Calculated properties

Crystal; System; Method; Remark; log10(k_Eyring/s⁻¹) per bond at 80 °C with 1 mol/L etchant
Si–Ge bond oxidation in Si(OH)2F-GeH3 (SiGe cluster model) by aqueous H2O2; 3 further explicit waters, etchant at 1 mol/L, multistep oxidation; LC-ωPBE-D3(BJ)/SMD//B3LYP-D4; "this method missed its lab check; the change with temperature is unreliable; ωB97M-V's barriers for Ge and SiGe are far above those from measured etch rates"; -4.4